Crystal & Space group & Case & Method & Remark & Result \\
\hline
cubic CoGaGe(110) surface & #216 & slab thickness = 9.8 Å & HSE06 hybrid DFT & - & DOS within ~0.2 eV of E$_F$ 0.427 states/eV per atom \\
Pd4Cu5 & Immm & (001) surface, 10.6 Å film & DFT-LDA & - & DOS within ~0.2 eV of E$_F$ 0.596 states/eV per atom \\
WMoIrAg & - & slab model of the (001) surface, film thickness ~10 Å, plane indexed on the ordered lattice, Nb replacing the outermost Mo atoms & DFT-LDA & - & DOS within ~0.2 eV of E$_F$ 0.750 states/eV per atom \\
monoclinic Sc$_3$AsSe$_2$(010) surface & #12 & slab thickness = 11.5 Å & r2SCAN meta-GGA & - & DOS within ~0.2 eV of E$_F$ 0.619 states/eV per atom \\
monoclinic YC(010) surface & #12 & slab thickness = 8.7 Å & vdW-DF-cx & - & DOS within ~0.2 eV of E$_F$ 0.748 states/eV per atom \\
hexagonal HfIrIn(10-10) surface & #189 & slab thickness = 8.8 Å & r2SCAN meta-GGA & - & DOS within ~0.2 eV of E$_F$ 0.467 states/eV per atom \\
rhombohedral Sc$_4$Co$_2$Au & #166 & - & HSE06 hybrid DFT & - & DOS within ~0.2 eV of E$_F$ 0.385 states/eV per atom \\
tetragonal Cs$_2$RbNbOF$_5$(100) surface & #107 & slab thickness = 9.9 Å & r2SCAN meta-GGA & doubtful: the average over energy may be far from the value at the Fermi level itself, and can even change the other way & DOS within ~0.2 eV of E$_F$ 0.600 states/eV per atom \\
RuCrO₄ & No. 65 & (100) surface, 12.6 Å film & optB86b-vdW & doubtful & DOS within ~0.2 eV of E$_F$ 0.661 states/eV per atom; spin polarization around the Fermi energy 18.66 %; largest on-site spin moment 2.027 μB \\
La3FeAl3Si2 & P-62m & (10-10) surface, 18.3 Å film & r2SCAN meta-GGA & - & DOS within ~0.2 eV of E$_F$ 0.441 states/eV per atom \\
BaMgAu & - & slab model of the (101) surface, film thickness ~12 Å, plane indexed on the ordered lattice, Si replacing the outermost Au atoms & r2SCAN meta-GGA & - & DOS within ~0.2 eV of E$_F$ 0.642 states/eV per atom \\
monoclinic PtNiZn$_3$ & #15 & - & r2SCAN meta-GGA & - & DOS within ~0.2 eV of E$_F$ 0.283 states/eV per atom \\